DFT results

r²SCAN gives GeO4Si in C2/m, no. 12 a formation energy of -2.2 eV atom⁻¹.
SevenNet-l3i5 (machine-learned potential) predicts that a Si-on-Bi substitution in BiN2STa in P-6m2, no. 187 (site fraction 1/6) has a substitution energy E_sub of -3.3 eV.